We ran PBEsol on cubic rubidium niobate and found that its D$_{calc}$ is 5.761 g/cm^3, its ⟨d$_{NN}$⟩ is 2.180 angstrom, its cell parameter a is 4.026 angstrom and its average Rb-site bond length (12 nearest neighbors) is 2.847 angstrom.

When MgPtAs2 [R3m] is calculated with PBE, the D$_{calc}$ is 6.231 g/cm^3, the ⟨d$_{NN}$⟩ is 2.450 angstrom, the cell parameter a is 4.197 angstrom, the lattice parameter c is 19.35 angstrom and the average Pt-site bond length (4 nearest neighbors) is 2.447 angstrom.